Simulation summary

| Compound | Case | Functional | Remark | Result |
|---|---|---|---|---|
| amorphous In-Ga-Zn oxide (In:Ga:Zn = 2:2:1) | O atom (bonded to 3 In and 1 Ga; to 3 In without the defect; 3.05 Å from the defect) at interstitial H (charge +1; as a hydroxyl; nearest metals Ga at 2.3 Å, Zn at 2.5 Å, Zn at 2.9 Å, In at 3.0 Å and In at 3.1 Å) | LAK on r²SCAN geometries | such values missed their lab check; a learned potential made the glass | nuclear quadrupole coupling constant C_Q of ¹⁷O -1.23 MHz |
| low-density non-crystalline InGaZnO4 (mass density 4.75 g/cm³) | O atom (bonded to 1 In, 1 Ga and 1 Zn at 1.81 to 2.09 Å), defect-free quenched configuration #6 | r²SCAN with semicore states | such values missed their lab check; a learned potential made the glass | nuclear quadrupole coupling constant C_Q of ¹⁷O 4.51 MHz |
| amorphous In-Ga-Zn-O (In:Ga:Zn = 2:3:1) | O atom (bonded to 1 In and 2 Ga at 1.84 to 2.18 Å) (the higher in coupling of 2 such), defect-free quenched configuration #2 | r²SCAN with semicore states | such values missed their lab check; a learned potential made the glass | nuclear quadrupole coupling constant C_Q of ¹⁷O 5.26 MHz |
| amorphous In-Ga-Zn-O (In:Ga:Zn = 4:2:3) | O atom (bonded to 1 In and 2 Ga; 2.86 Å from the defect) at an O vacancy holding one H (charge +1; as H on metal; the missing O was bonded to 1 In, 1 Ga and 2 Zn; nearest metals Zn at 1.9 Å, Zn at 2.0 Å, Ga at 2.9 Å, Ga at 3.0 Å and In at 3.7 Å) | LAK on r²SCAN geometries | such values missed their lab check; a learned potential made the glass; includes a lasting rearrangement of the glass | nuclear quadrupole coupling constant C_Q of ¹⁷O 4.47 MHz |
| amorphous In-Ga-Zn oxide (In:Ga:Zn = 1:1:2) | O atom (bonded to 2 In, 1 Ga and 1 Zn; 2.45 Å from the defect) at an O vacancy holding one H (charge +1; as H on metal; the missing O was bonded to 1 In, 1 Ga and 2 Zn; nearest metals Zn at 1.6 Å, In at 2.0 Å, Ga at 2.5 Å, Zn at 3.1 Å and Zn at 3.3 Å) | r²SCAN | such values missed their lab check; a learned potential made the glass; includes a lasting rearrangement of the glass | nuclear quadrupole coupling constant C_Q of ¹⁷O -2.89 MHz; EFG asymmetry parameter η 0.41 |
| amorphous In-Ga-Zn oxide (In:Ga:Zn = 2:1:1) | O atom (bonded to 2 In and 2 Zn; 3.22 Å from the defect) at interstitial H (charge -1; as H on metal; nearest metals In at 1.8 Å, In at 2.3 Å, Zn at 2.4 Å, Zn at 3.0 Å and Zn at 3.1 Å) | HSE06 on r²SCAN geometries | such values missed their lab check; a learned potential made the glass; usually not the lowest form at this charge; the sign means little, as η is near 1 | nuclear quadrupole coupling constant C_Q of ¹⁷O -1.78 MHz |
| amorphous In-Ga-Zn-O (In:Ga:Zn = 3:1:2) | O atom (bonded to 2 In and 1 Zn; to 2 In and 2 Zn without the defect; 2.88 Å from the defect) at an O vacancy holding two H (charge 0; as two H on metals; the missing O was bonded to 2 In and 1 Ga; nearest metals In at 1.8 Å, Ga at 2.1 Å, In at 2.4 Å, Ga at 3.1 Å and Zn at 3.4 Å) | r²SCAN | such values missed their lab check; a learned potential made the glass; includes a lasting rearrangement of the glass; the sign means little, as η is near 1 | nuclear quadrupole coupling constant C_Q of ¹⁷O 5.02 MHz; EFG asymmetry parameter η 0.90 |
| amorphous Ga-Zn oxide (Ga:Zn = 1:2) | O atom (bonded to 4 Zn at 1.92 to 2.05 Å), defect-free, quenched sample 1 | HSE06 on r²SCAN geometries | such values missed their lab check; a learned potential made the glass; the sign means little, as η is near 1 | nuclear quadrupole coupling constant C_Q of ¹⁷O 2.07 MHz |
| amorphous In-Ga-Zn-O (In:Ga:Zn = 10:1:1) | O atom (bonded to 2 In and 1 Ga at 1.82 to 2.28 Å), defect-free quenched configuration #1 | HSE06 on r²SCAN geometries | such values missed their lab check; a learned potential made the glass | nuclear quadrupole coupling constant C_Q of ¹⁷O -4.77 MHz |
| non-crystalline In-Ga oxide of metal composition In:Ga = 1:2 | O atom (bonded to 2 In and 1 Ga at 1.86 to 2.21 Å), defect-free quenched configuration #2 | r²SCAN with semicore states | such values missed their lab check; a learned potential made the glass; the sign means little, as η is near 1 | nuclear quadrupole coupling constant C_Q of ¹⁷O 5.94 MHz |
| amorphous In-Ga-Zn-O (In:Ga:Zn = 1:2:1) | O atom (bonded to 1 Ga and 2 Zn at 1.83 to 2.00 Å), defect-free quenched configuration #4 | LAK on r²SCAN geometries | such values missed their lab check; a learned potential made the glass | nuclear quadrupole coupling constant C_Q of ¹⁷O 3.78 MHz |
| amorphous In-Ga-Zn oxide (In:Ga:Zn = 3:1:1) | O atom (bonded to 2 In and 1 Zn at 1.95 to 2.07 Å), defect-free, quenched sample 4 | HSE06 on r²SCAN geometries | such values missed their lab check; a learned potential made the glass | nuclear quadrupole coupling constant C_Q of ¹⁷O 4.91 MHz |
| non-crystalline In-Ga oxide of metal composition In:Ga = 2:1 | O atom (bonded to 3 In and 1 Ga; 3.29 Å from the defect) at interstitial H (charge -1; as a hydroxyl; nearest metals Ga at 2.3 Å, In at 2.6 Å, Ga at 2.7 Å, In at 3.0 Å and Ga at 3.5 Å) | LAK on r²SCAN geometries | such values missed their lab check; a learned potential made the glass; it may ionize in a larger cell; metals trap two of the electrons, and in HSE06 such forms are almost never as stable as charge +1; includes a lasting rearrangement of the glass | nuclear quadrupole coupling constant C_Q of ¹⁷O 2.99 MHz |
| non-crystalline In-Ga oxide of metal composition In:Ga = 1:1 | O atom (bonded to 2 In and 1 Ga at 1.94 to 2.19 Å), defect-free quenched configuration #1 | r²SCAN with semicore states | such values missed their lab check; a learned potential made the glass | nuclear quadrupole coupling constant C_Q of ¹⁷O -4.15 MHz |
| amorphous In-Ga-Zn-O (In:Ga:Zn = 1:4:1) | O atom (bonded to 4 Ga; 2.78 Å from the defect) at an O vacancy (charge 0; the missing O was bonded to 3 Ga; nearest metals Ga at 1.6 Å, Ga at 1.7 Å, Ga at 2.4 Å, Ga at 2.8 Å and Ga at 3.2 Å) | HSE06 on r²SCAN geometries | such values missed their lab check; a learned potential made the glass | nuclear quadrupole coupling constant C_Q of ¹⁷O -2.62 MHz |
| Ga2O3 in the amorphous state | O atom (bonded to 3 Ga at 1.82 to 1.98 Å) (the higher in coupling of 2 such), defect-free quenched configuration #4 | HSE06 on r²SCAN geometries | such values missed their lab check; a learned potential made the glass | nuclear quadrupole coupling constant C_Q of ¹⁷O 5.69 MHz |
| non-crystalline In-Zn oxide of metal composition In:Zn = 2:1 | O atom (bonded to 3 In and 1 Zn; 3.23 Å from the defect) at an O vacancy holding two H (charge +2; as one H on metal and a hydroxyl; the missing O was bonded to 4 In; nearest metals In at 2.1 Å, In at 2.2 Å, In at 2.7 Å, In at 3.1 Å and In at 3.5 Å) | HSE06 on r²SCAN geometries | such values missed their lab check; a learned potential made the glass | nuclear quadrupole coupling constant C_Q of ¹⁷O -0.95 MHz |
| amorphous In-Ga-Zn-O (In:Ga:Zn = 1:1:4) | O atom (bonded to 2 In and 1 Zn; 2.29 Å from the defect) at an O vacancy (charge +2; the missing O was bonded to 1 In, 1 Ga and 2 Zn; nearest metals Zn at 1.7 Å, Zn at 2.1 Å, Ga at 2.3 Å, In at 2.7 Å and Zn at 3.1 Å) | HSE06 on r²SCAN geometries | such values missed their lab check; a learned potential made the glass | nuclear quadrupole coupling constant C_Q of ¹⁷O 4.85 MHz |
| amorphous In-Ga-Zn oxide (In:Ga:Zn = 5:1:3) | O atom (bonded to 3 In and 1 Zn; 2.98 Å from the defect) at interstitial H (charge +1; as a hydroxyl; nearest metals In at 2.5 Å, In at 2.6 Å, In at 2.7 Å, In at 2.7 Å and In at 3.0 Å) | HSE06 on r²SCAN geometries | such values missed their lab check; a learned potential made the glass | nuclear quadrupole coupling constant C_Q of ¹⁷O -2.54 MHz |
| non-crystalline In-Zn oxide of metal composition In:Zn = 1:3 | O atom (bonded to 4 Zn at 1.90 to 2.06 Å), defect-free quenched configuration #3 | LAK on r²SCAN geometries | such values missed their lab check; a learned potential made the glass | nuclear quadrupole coupling constant C_Q of ¹⁷O -2.44 MHz |
| non-crystalline Ga-Zn oxide of metal composition Ga:Zn = 2:1 | O atom (bonded to 3 Ga; to 2 Ga without the defect; 2.57 Å from the defect) at interstitial H (charge -1; as a hydroxyl; nearest metals Ga at 2.4 Å, Ga at 2.4 Å, Ga at 2.5 Å, Ga at 2.5 Å and Ga at 2.6 Å) | HSE06 on r²SCAN geometries | such values missed their lab check; a learned potential made the glass; metals trap two of the electrons, and in HSE06 such forms are almost never as stable as charge +1; the sign means little, as η is near 1 | nuclear quadrupole coupling constant C_Q of ¹⁷O 3.48 MHz |
| non-crystalline Ga-Zn oxide of metal composition Ga:Zn = 1:1 | O atom (bonded to 1 Ga and 2 Zn at 1.77 to 2.06 Å), defect-free quenched configuration #2 | HSE06 on r²SCAN geometries | such values missed their lab check; a learned potential made the glass | nuclear quadrupole coupling constant C_Q of ¹⁷O -4.57 MHz |